## La2Cu2In in P4/mbm, element: H
DFT-r2SCAN results
mean binding energy of hydrogen atoms occupying interstitial voids: 0.61 eV atom⁻¹
ΔV/V_0 on H insertion: 4.6 %
moles of H atoms taken up per mole of host formula units: 2
energy above the convex hull of competing phases when fully loaded with hydrogen: 82 meV/atom
magnitude of the volume change per added H atom: 2.8 Å³

## UPdAs in P63/mmc
DFT-r2SCAN results
atomic volume: 21 A^3/atom

## CrSbO4 in P21/c
r2SCAN+U results
mass per unit volume: 6.06 g/cc
energy above the lowest-energy combination of other phases: -115 meV/atom

## cotunnite (PbCl2)
DFT-r2SCAN results
magnetic moment: 0.0 μ_B/atom

## K2TeO3 in P31m
DFT-HSE06 results
magnetic moment: 0.0 μ_B/atom

## BaCd(CO3)2 in R-3c
an optimally tuned hybrid with spin-orbit coupling results
calculated electronic band gap: 7.2 eV

## Mg2TiNbSn2 in P-4m2
DFT-r2SCAN results
mass per unit volume: 5.60 g/cc
energy above the lowest-energy combination of other phases: 66 meV/atom
atomization energy per atom: 3.73 eV atom⁻¹
DOS at the Fermi level: 0.62 per eV per atom

## BaCaI3 in Cmc21
r2SCAN+rVV10 results
atomic volume: 41 A^3/atom